| formula | symmetry | system | theory | remark | result |
|---|---|---|---|---|---|
| scandium trialuminide | Pm3̄m | freestanding 1.89 nm (111) film, 8 atomic layers, with 3.5 H atoms/nm² adsorbed in an ordered layer on the top face | PBEsol on rescaled r²SCAN geometries | - | density of states at the Fermi level (per atom of the conductor) 0.334 states/(eV atom) |
| tungsten | Im3̄m | freestanding 0.63 nm (100) film, 4 atomic layers | PBEsol on rescaled r²SCAN geometries | functionals differ widely on its moments | density of states at the Fermi level 1.28 states/(eV atom) |
| titanium nitride | Fm3̄m | isolated [110] nanowire with a diameter of 0.57 nm, made, 8 atoms per repeat, as Ti4N4 | DFT-r2SCAN | magnetic here, unlike the bulk, perhaps spuriously | density of states at the Fermi level 0.443 states/(eV atom) |
| zirconium trialuminide | I4/mmm | zirconium atoms randomly occupying aluminum lattice sites, D023 structure, 5.8 per 100 lattice sites, or 8% of the Al sites | r²SCAN on PBEsol geometries | - | density of states at the Fermi level 0.35 states/(eV atom) |
| Ir | Fm-3m | randomly placed Al atoms on Ir sites, 5.8 per 100 lattice sites | DFT-PBEsol | - | density of states at the Fermi level 0.87 states/(eV atom) |
| platinum silicide | Pnma | platinum atoms randomly occupying silicon lattice sites, 3.0 per 100 lattice sites, or 6% of the Si sites | LDA on PBEsol geometries | the perfect host distorts too | density of states at the Fermi level 0.25 states/(eV atom) |
| cobalt | P6₃/mmc | freestanding 0.79 nm (0001) film, 4 atomic layers | r²SCAN on rescaled PBEsol geometries | a lower magnetic state may have been missed | density of states at the Fermi level 0.445 states/(eV atom) |
| iridium monosilicide | Pnma | freestanding 1.11 nm (100) film, 12 atomic layers, both faces Si-terminated and cut 1.00 Å above the next Ir layer | PBEsol + non-self-consistent spin-orbit coupling on rescaled r²SCAN geometries | - | density of states at the Fermi level 0.612 states/(eV atom) |
| tantalum nitride | P6̄m2 | aluminum atoms randomly occupying tantalum lattice sites, 2.9 per 100 lattice sites, or 6% of the Ta sites | r²SCAN on PBEsol geometries | - | density of states at the Fermi level 0.21 states/(eV atom) |
| gold | Fm3̄m | freestanding 3.06 nm (110) film, 21 atomic layers | RPBE on rescaled r²SCAN geometries | - | density of states at the Fermi level 0.315 states/(eV atom) |
| titanium trialuminide | I4/mmm | freestanding 1.14 nm (112) film, D022 structure, 5 atomic layers | PBEsol on rescaled r²SCAN geometries | functionals differ widely on its moments | density of states at the Fermi level 0.547 states/(eV atom) |
| copper | Fm3̄m | freestanding 3.04 nm (100) film, 17 atomic layers | PBEsol on rescaled r²SCAN geometries | - | density of states at the Fermi level 0.310 states/(eV atom) |
| rhodium aluminide | Pm3̄m | freestanding 2.32 nm (110) film, 11 atomic layers | PBEsol on rescaled r²SCAN geometries | - | density of states at the Fermi level 0.257 states/(eV atom) |
| molybdenum phosphide | P6̄m2 | freestanding 2.39 nm (0001) film, 15 atomic layers, both faces Mo-terminated | DFT-r2SCAN | - | density of states at the Fermi level 0.485 states/(eV atom) |
| zirconium nitride | Fm3̄m | carbon atoms randomly occupying nitrogen lattice sites, 5.8 per 100 lattice sites, or 12% of the N sites | r²SCAN on PBEsol geometries | - | density of states at the Fermi level 0.33 states/(eV atom) |
| NbP | I41md | free-standing 0.78 nm diameter [100] nanowire, 10 atoms per repeat, as Nb5P5 | PBEsol + non-self-consistent spin-orbit coupling on rescaled r²SCAN geometries | - | density of states at the Fermi level 0.441 states/(eV atom) |